gaseous TiCp(OMe)2, name: (cyclopentadienyl)dimethoxotitanium by ωB97M-V without VV10//ωB97X-D3(BJ) (remark: not checked against measurements) → rotationally averaged electronic polarisability in the static limit 18.0 Å3
Al2O3 on 4H-SiC(0001), mean line of the regular C atoms inside the 4H-SiC in a stack by HSE06 ΔSCF (remark: one small model of the interface) → E_B(C 1s) relative to E_VBM(4H-SiC), calibrated to one measured peak 281.50 eV
sinoite (Si2ON2), point defect Sr_Si by r²SCAN (remark: this charge state isn't settled) → Bader charge on Sr for defect charge state q = +2 1.58 e, Bader charge on Sr for defect charge state q = -2 1.54 e
Al substituting for Ru at the Σ7 (321)[-111] symmetric tilt grain boundary in CsCl-type RuAl, one antisite atom per 1.00 nm² by RPBE (remark: not checked against measurements) → minimum segregation energy over all sites, relative to a substitutional site in bulk RuAl (negative if bound) -0.58 eV
a free-standing (112) film of 8 cation layers cut from tetragonal (P42/nmc) ZrO2, indexed on a 3.6 × 3.6 × 5.2 Å cell, with 5 H2O taken up on each face per 37 Å² cell by r2SCAN+rVV10 (remark: not checked against measurements; it may have no barrier to the lower form; some molecules are loosely bound and turn easily; sensitive to the arrangement of H; only metastable; the k-mesh can miss a band edge) → mean ionization potential (IP) of the top and bottom surfaces 6.00 eV, χ (mean of both faces) 1.23 eV, computed VBM–CBM gap (counting any surface states) 4.77 eV
wurtzite AlN with Zn on 4.17% of the cation sites and Hf on 4.17% of the cation sites, stress-free, one quasi-random Al44Zn2Hf2N48 cell by HSE06 (remark: the same calculation in r2SCAN+rVV10 missed its lab check) → kt2 (electromechanical coupling) 8.4 %
Al(CH3CH(CH3)O)(CH3)* → Al(CH3)* + CH3CH(CH3)O* on the Al-terminated Al3Ti(110) surface by harmonic transition-state theory on rev-vdW-DF2 (remark: this method missed its lab check on barriers; the saddle has no imaginary mode on a rigid slab) → log10 of the forward rate constant in s⁻¹ at 200 °C 6.9, log10 of the forward rate constant in s⁻¹ at 300 °C 7.9, log10 of the forward rate constant in s⁻¹ at 400 °C 8.6, 300 °C reverse rate constant per site at unit coverages, log10(k/s⁻¹) 10.5
gas-phase ion-pair formation e⁻ + SiF3(NEt2) → SiF3⁻ + NEt2⁺ (rearranged) + e⁻ by r2SCAN-D4//ωB97X-D3(BJ) (remark: not checked against measurements) → 0 K thermochemical threshold energy 7.25 eV
wurtzite GaN with Ca on 6.25% of the cation sites and compensating vacancies on 2.08% of the N sites, stress-free, one quasi-random Ga45Ca3N47 cell by HSE06 (remark: not checked against measurements) → a-axis length 3.224 Å, c-axis lattice constant 5.213 Å
4H-SiC(0001), with one H on each top Si atom, etch step F2(g) → F (on the site's neighbour H) + F (on the site's own Si), with the surface's Si-H parted, which frees HF (the first reaction of F2 near the Si-C back bond of (*C)3SiH), 0.98 nm² cell by HSE06-D3(BJ)//r2SCAN+rVV10 with a ωB97M-V cluster correction (remark: not checked against measurements; on the hexagonally stacked one of this polytype's two terraces) → energy of reaction (infinitely separated reactants to product) -7.31 eV
gaseous GeH2Cl, name: chlorogermyl radical by binary-encounter-Bethe (BEB) theory on Hartree-Fock orbitals with an ωB97M-V threshold (remark: not checked against measurements) → total electron-impact ionization cross section at 70 eV 7.47 Å², total electron-impact ionization cross section at 100 eV 6.98 Å², total electron-impact ionization cross section at 200 eV 5.21 Å², total electron-impact ionization cross section at 500 eV 2.91 Å², total electron-impact ionization cross section at 1000 eV 1.72 Å²
rutile-type TiO2 with 1 B and 1 Ta substituted on the Ti sublattice per 8-formula-unit cell, minimum-energy configuration among those examined, symmetry P1, at zero applied stress by GGA-PBEsol (remark: not checked against measurements) → ω_min of the optical phonons at Γ (24-atom cell, nonanalytic term excluded) 61 cm-1, Gamma-point frequency of the top optical branch (24-atom cell, nonanalytic term omitted) 1182 cm-1
the reaction CH2CCCHCH2CHC* → CCHCH2CHC* + CH2C* on Ir(111) by rev-vdW-DF2 → transition-state C–C bond length for the bond being broken 1.89 Å, ν‡ (magnitude of the imaginary frequency, fixed slab) 646 cm-1, net Bader charge of the adsorbate at the transition state -0.78 e, ΔE_ZPE‡ for the forward reaction -0.06 eV
amorphous Ga-Zn oxide (Ga:Zn = 2:1), O atom (bonded to 2 Ga and 1 Zn; 3.81 Å from the defect) at interstitial H (charge +1; as a hydroxyl; nearest metals Ga at 2.2 Å, Ga at 2.3 Å, Ga at 2.6 Å, Ga at 2.8 Å and Ga at 3.4 Å) by r²SCAN (remark: not checked against measurements; a learned potential made the glass; without the cell's charged background, about 0.2 eV higher per unit of positive charge; with the core hole its sign may differ) → O 1s binding energy shift in the initial-state approximation, relative to the O mean in the pristine film 0.16 eV, ΔE_B(O 1s, initial state) with respect to the same site in the defect-free cell -0.05 eV
zinc-blende BP (F-43m, #216), point defect N_i, +1 charge state, excluding phonon scattering by free carriers by HSE06 (partly with r2SCAN force constants) + T-matrix and Boltzmann transport (remark: the same calculation in r2SCAN missed its lab check on dopants that give free carriers; from a small supercell, whose images affect the defect strongly) → lattice thermal conductivity κ_L (300 K, 1e17 defects/cm³) 533 W m-1 K-1, lattice thermal conductivity at room temperature for a defect concentration of 1 × 10¹⁸ cm⁻³ 511 W m-1 K-1, lattice heat conductivity for 1 × 10¹⁹ defects per cubic centimeter at room temperature 397 W m-1 K-1, k_ph (300 K, defect conc. 1e20 cm⁻³) 200 W m-1 K-1, lattice thermal conductivity at room temperature for a defect concentration of 1 × 10²¹ cm⁻³ 73.5 W m-1 K-1
antiparallel BL PtS2 in the AbC AcB → AbC BaC sliding transition, -2% equibiaxial strain, bottom-up stacking notation, uppercase anions by r2SCAN+rVV10 (remark: this method missed its lab check) → shear DW width (FK model) 3.39 nm
amorphous InGaZnO4 generated with a cooling rate of 3 K/ps, In atom (with a share of the trapped electrons; neighbours O at 2.09, 2.18, 2.23 and 2.28 Å; nearest metal Zn at 2.81 Å; 1.86 Å from the defect) at an O vacancy (charge 0; the missing O was bonded to 2 In and 1 Zn; nearest metals Zn at 1.6 Å, In at 1.9 Å, In at 1.9 Å, Ga at 3.3 Å and Zn at 3.6 Å) by r²SCAN (remark: a learned potential made the glass) → Δn_s in the atomic sphere relative to the same atom without the defect 0.07
the gas-phase dissociative electron attachment e⁻ + ZrCl3(OtBu) → ZrCl3 + OtBu⁻ by B2GP-PLYP-D3(BJ)//ωB97X-D3(BJ) (remark: not checked against measurements) → 0 K thermochemical threshold energy 3.51 eV
monoclinic HfO2 (P21/c), Ag migration by the interstitial mechanism, path: the lowest for long-range travel, charge +1 by GGA-PBEsol (remark: not checked against measurements) → migration barrier 2.50 eV
interfacial H at coincident Mo(001)/TiN(001), Γ = 1/0.79 atoms/nm², 8:9 interface supercell, twisted by 45°, TiN lattice strained -0.7% and -0.7% by RPBE (remark: not checked against measurements; an idealized interface, with no sites tried inside the TiN) → segregation energy at the most stable site, relative to an interstitial site in bulk Mo (negative = favorable segregation) -0.69 eV
Ge, Ga_Ge-H_i associate, at the measured lattice, charge 0, atom: Ge with 1 H at 1.58 Å and 3 Ge at 2.43 Å, 1.6 Å from the defect by PBEsol ΔSCF on r2SCAN geometries (remark: such values missed their lab check; one k-point can split like atoms by about 0.3 eV) → Ge 2p core-level shift relative to the perfect crystal 0.27 eV
amorphous In-Zn-O with In:Zn = 1:1, O atom (bonded to 2 In and 1 Zn; to 3 In and 1 Zn without the defect; 3.74 Å from the defect) at interstitial H (charge -1; as a hydroxyl; nearest metals Zn at 2.3 Å, In at 2.5 Å, In at 2.6 Å, In at 2.8 Å and In at 2.8 Å) by r²SCAN (remark: not checked against measurements; a learned potential made the glass; metals trap two of the electrons, and in HSE06 such forms are almost never as stable as charge +1; includes a lasting rearrangement of the glass; without the cell's charged background, about 0.2 eV higher per unit of positive charge; with the core hole its sign may differ) → O 1s binding energy shift in the initial-state approximation, relative to the O mean in the pristine film -0.36 eV, ΔE_B(O 1s, initial state) with respect to the same site in the defect-free cell -0.43 eV
gaseous Fe(CO)3(N2)⁻, doublet, anion of: tricarbonyl(dinitrogen)iron by ωB97X-D3(BJ) → length of the shortest bond between central Fe and ligand C 1.769 Å, max. central atom-ligand distance d(Fe-C) 1.774 Å, iron–nitrogen distance (centre to ligand) 1.856 Å, smallest C–Fe–C bond angle 97 deg, widest C–Fe–C angle 114 deg, C-Fe-N bond angle (min.) 105 deg
SiO2 (amorphous, surface OH: 4.1 nm⁻²), band of the antisymmetric C-H stretch of CH3 bonded to N (the lower in wavenumber of 2 such; 3 modes per cell) at the reacting site before the step O-H* + O-Hf(NEtMe)3* → (O)2Hf(NEtMe)2* + HNEtMe (earlier: Hf(NEtMe)4 binds at O-H and loses NEtMe as HNEtMe), cell area 1.5 nm² by r2SCAN+rVV10 (remark: not checked against measurements; one small patch, and a learned potential made the glass) → out-of-plane IR intensity per cell 3.8 km/mol